According to rVV10, C₁₂H₁₂N₂Te₂ [No. 2] (at 3 GPa) has a calculated band gap of 0.93 eV.
At the MS2 level, Ir₇Hg [No. 225] (-0.5% biaxial strain in the (111) plane) shows a D(E) averaged from about 0.2 eV below to about 0.2 eV above E_F of 0.988 states/eV per atom, a strain energy of 1.645 meV/atom and a mean in-plane normal stress in the tension-positive convention of -3.582 GPa.
According to DFT (r2SCAN), K₅CuO₂Te [No. 123] has a bulk modulus K of 25 GPa.
At the DFT-PBEsol level, Ba₂SiO₂S₂ [No. 11] shows a volume of 21.3 Å3/atom.
At the DFT (r2SCAN) level, Mg₄AgAl₃ [No. 123] shows a bulk modulus K of 62 GPa.
According to DFT (r2SCAN), Y₃Ni₂Ag₃ [No. 189] (+2% biaxial strain in the (0001) plane, other dimensions held) has a strain energy of 9.276 meV/atom and a mean in-plane normal stress in the tension-positive convention of 3.461 GPa.
At the MACE-MPA-0 (machine-learned potential) level, ordered Mg₀.₅Cd₀.₅O [No. 123] shows a Voigt–Reuss–Hill shear modulus of 63.56 GPa, a Hill-averaged Young's modulus of 165.2 GPa, an elastic tensor component C11 of 233.1 GPa, an elastic tensor component C12 of 80.30 GPa, an elastic tensor component C13 of 101.7 GPa and an elastic tensor component C33 of 204.4 GPa.
According to DFT (r2SCAN), PbGa₂Te₄ [No. 66] has a ΔH_f of -0.42 eV per atom.
According to DFT-PBEsol, CsAcSe₂ [No. 194] (on the lattice of CsAcTe2) has an elastic tensor component C33 of 25.01 GPa, an elastic tensor component C44 of 4.80 GPa, a ν_VRH of 0.193, an aggregate compressional wave velocity V_P of 2.271 km s⁻¹, a transverse wave speed c_T in a polycrystalline solid of 1.401 km s⁻¹ and an elastic-constant Debye temperature T_D of 130.0 K.
At the DFT (LDA) level, ordered Zn₀.₅Hg₀.₅S₀.₂₅Se₀.₇₅ [No. 156] (+0.8% biaxial strain in the (0001) plane) shows a volume of 24.0 Å3/atom.
At the mBJ level, YNbO₄ (yttrium niobate) [No. 141] shows a hole effective mass (harmonic mean over directions) of 1.874 mₑ.
At the DFT-PBEsol level, Co₂Pd₅Cu [No. 139] shows a D(E) averaged from about 0.2 eV below to about 0.2 eV above E_F of 1.478 states/eV per atom, a spin polarization around the Fermi energy of -72.29 % and a largest local magnetic moment (spin contribution) of 1.962 μB.